Simulation summary

Formula  Case  Functional  Largest displacement magnitude among host-lattice atoms [angstrom]
SC16 AlAs  neutral Al self-interstitial, supercell of 32 atoms  PBEsol  1.692